First-principles data

Si(100)-(2×1):Cl with Cl–Si–Si–Cl dimers, Si atom (in H2ISi; bonded to 2 H and I, and to Cl of the surface) of reacted SiH2I2 (split into ClH2ISi (with Cl from the slab, with no bond to the surface) and I (on Si)), surface concentration Γ = 0.85 nm⁻²; r2SCAN+rVV10 (remark: other products may be lower); silicon–hydrogen bond length: 1.47 Å; silicon–iodine bond length: 2.44 Å; length of the Si-Cl bond to the substrate: 2.04 Å; height above the topmost non-hydrogen atom of the adsorbate-free surface: 3.6 Å
alpha-Al2O3 (space group R-3c), (H(i)–Si(Al)) defect complex, C1 geometry, q = 0; r²SCAN (remark: the structure may be metastable in r2SCAN); length of the defect's Si-H bond: 1.388 Å; total spin moment m_spin: 0 μ_B
amorphous SiO2 with 4.1 OH per nm², Si atom (in C6H16NSi; bonded to 2 H and N, and to O of the surface) of reacted SiH3(NiPr2) (split into C6H16NSi (on O) and H (on Si)), coverage 0.69 per nm²; r2SCAN+rVV10 (remark: one small patch, and a learned potential made the glass; the surface is metastable, as it has a lower form; other products may be lower); silicon–hydrogen bond length: 1.48 Å; silicon–nitrogen bond length: 1.74 Å; length of the Si-O bond to the substrate: 1.65 Å; height above the topmost non-hydrogen atom of the adsorbate-free surface: 0.6 Å